Calculated properties

With r²SCAN+rVV10, we obtain for BaCO₃(001)/Cu₂O(111) a work of interfacial separation of 0.77 J/m2, a shortest interfacial contact distance of 1.88 angstrom and an interface dipole of -3.04 eV.
With r²SCAN+rVV10, we obtain for GdTaO₄(11-1)/Rb₂S₅(001) a work of interfacial separation of 0.47 J/m2, a shortest interfacial contact distance of 2.86 angstrom and an interface dipole of 0.78 eV.
Calculations on La₄Ti₃O₁₂(0001)/InGaO₃(0001) with r²SCAN+rVV10 yield a work of interfacial separation of 0.92 J/m2, a shortest interfacial contact distance of 1.93 angstrom and an interface dipole of -1.18 eV.
With r²SCAN+rVV10, we obtain for Pm-3m TmIn3(100) on C2/c GdNbO4(110) (remark: this method failed a lab check: work of separation) a work of interfacial separation of 1.32 J/m2.
Calculations on Zr(0001)/NaBiO₃(0001) with r²SCAN+rVV10 (remark: this method failed a lab check: work of separation) yield a work of interfacial separation of 7.77 J/m2.
Calculations on InBi(001)/Ga₂AsP(001) [zincblende (100)] with r²SCAN+rVV10 (remark: this method failed a lab check: work of separation) yield a work of interfacial separation of 0.39 J/m2.
Calculations on NiSb₂(010)/TiGe₂(111) with r²SCAN+rVV10 yield a work of interfacial separation of 1.48 J/m2, a shortest interfacial contact distance of 2.31 angstrom and a ΔΦ (film relative to the substrate) of 0.31 eV.
With r²SCAN+rVV10, we obtain for Ti₂Se(010)/ZrSiO₄(100) (remark: this method failed a lab check: work of separation) a work of interfacial separation of 1.40 J/m2.
With r²SCAN+rVV10, we obtain for Pd(111) on HfO2(001) (baddeleyite structure) (remark: this method failed a lab check: a work of adhesion's change between two substrates) a work of separation (WoS) of 1.47 J/m2, an effective work of adhesion min(W_sep, 2γ_metal) of 1.47 J/m2 and a θc of 103 degrees.
With r²SCAN+rVV10, we obtain for LaS(100)/Bi₂Se₃(0001) (remark: this method failed a lab check: work of separation) a work of interfacial separation of 1.11 J/m2.
With r²SCAN+rVV10, we obtain for the RhSe bilayer (remark: this method failed a lab check: work of separation) an interlayer separation energy of 0.532 J/m2.
Calculations on P63/mcm Hf5Si3(10-11) on P4/mcc TaTe4(100) with r²SCAN+rVV10 yield a work of interfacial separation of 2.00 J/m2, a shortest interfacial contact distance of 2.62 angstrom and a ΔΦ (film relative to the substrate) of -1.19 eV.
With r²SCAN+rVV10, we obtain for Pmmn Cu3Al(100) on I4/mmm MoSi2(110) a work of interfacial separation of 3.45 J/m2, a shortest interfacial contact distance of 2.51 angstrom and a ΔΦ (film relative to the substrate) of 0.74 eV.
With r²SCAN+rVV10, we obtain for P-6m2 ZrTe(10-10) on Ibam SiS2(010) (remark: this method failed a lab check: work of separation) a work of interfacial separation of 0.29 J/m2.
With r²SCAN+rVV10, we obtain for Pt₂Si(112)/InSb(110) (remark: this method failed a lab check: work of separation) a work of interfacial separation of 1.54 J/m2.
Calculations on Ag₂SO₄(001)/PbClF(001) with r²SCAN+rVV10 yield a work of interfacial separation of 0.50 J/m2, a shortest interfacial contact distance of 2.69 angstrom and an interface dipole of 0.31 eV.
Calculations on TaRuSb(110)/GeS(100) with r²SCAN+rVV10 yield a work of interfacial separation of 1.29 J/m2, a shortest interfacial contact distance of 2.41 angstrom and an interface dipole of 0.20 eV.
Calculations on Ti₂GaN(0001)/CaNb₂O₄(010) with r²SCAN+rVV10 (remark: this method failed a lab check: work of separation) yield a work of interfacial separation of 1.16 J/m2.
Calculations on Pm-3m TiTc(110) on Cc Cu2GeS3(010) with r²SCAN+rVV10 (remark: this method failed a lab check: work of separation) yield a work of interfacial separation of 3.12 J/m2.
With r²SCAN+rVV10, we obtain for Cu₃Au(111)/Si₂N₂O(010) (sinoite type) (remark: this method failed its lab check) a work of separation (WoS) of 1.65 J/m2, an effective work of adhesion min(W_sep, 2γ_metal) of 1.65 J/m2 and a θc of 89 degrees.
With r²SCAN+rVV10, we obtain for Co₂Si(100)/Ni₃C(11-23) a work of interfacial separation of 4.35 J/m2, a shortest interfacial contact distance of 1.84 angstrom and a ΔΦ (film relative to the substrate) of -1.31 eV.
Calculations on W(110)/Si-ended W₅Si₃(110) (W5Si3 type) with r²SCAN+rVV10 yield a work of separation (WoS) of 4.36 J/m2, an effective work of adhesion min(W_sep, 2γ_metal) of 4.36 J/m2, a θc of 83 degrees and an interface spacing of 1.86 angstrom.
Calculations on Ti₂GaN(10-10)/ZrSiO₄(100) with r²SCAN+rVV10 (remark: this method failed a lab check: work of separation) yield a work of interfacial separation of 0.76 J/m2.
Calculations on P63/mmc Ti2AlC(0001) on P63/mmc Sm(0001) with r²SCAN+rVV10 yield a work of interfacial separation of 3.03 J/m2, a shortest interfacial contact distance of 3.01 angstrom and a ΔΦ (film relative to the substrate) of 1.44 eV.
Calculations on In(101)/YScO₃(001) with r²SCAN+rVV10 (remark: this method failed a lab check: work of separation) yield a work of interfacial separation of 0.90 J/m2.
Calculations on Cr(110)/Mg-ended KMgF₃(001) (cubic perovskite type) with r²SCAN+rVV10 (remark: this method failed a lab check: a work of adhesion's change between two substrates) yield a work of separation (WoS) of 0.55 J/m2, an effective work of adhesion min(W_sep, 2γ_metal) of 0.55 J/m2 and a θc of 146 degrees.
With r²SCAN+rVV10, we obtain for MoSi₂(101)/LaAsTe(001) (remark: this method failed a lab check: work of separation) a work of interfacial separation of 1.29 J/m2.
With r²SCAN+rVV10, we obtain for Cu₂SnTe₃(101)/Al(111) a work of interfacial separation of 1.12 J/m2, a shortest interfacial contact distance of 2.54 angstrom and a ΔΦ (film relative to the substrate) of 0.31 eV.
Calculations on Al(111)/LiF(001) (rock salt type) with r²SCAN+rVV10 (remark: this method failed a lab check: a work of adhesion's change between two substrates) yield a work of separation (WoS) of 0.22 J/m2, an effective work of adhesion min(W_sep, 2γ_metal) of 0.22 J/m2 and a θc of 142 degrees.
Calculations on TlSe(110)/Si(100) with r²SCAN+rVV10 yield a work of interfacial separation of 1.18 J/m2, a shortest interfacial contact distance of 2.27 angstrom and an interface dipole of -0.51 eV.
Calculations on BAs(111)B/ScAl₃C₃(0001) with r²SCAN+rVV10 yield a work of interfacial separation of 3.02 J/m2, a shortest interfacial contact distance of 1.49 angstrom and an interface dipole of 3.77 eV.
With r²SCAN+rVV10, we obtain for CuAu(101)/MgGa₂O₄(001) (spinel type) (remark: this method failed a lab check: a work of adhesion's change between two substrates) a work of separation (WoS) of 0.67 J/m2, an effective work of adhesion min(W_sep, 2γ_metal) of 0.67 J/m2 and a θc of 122 degrees.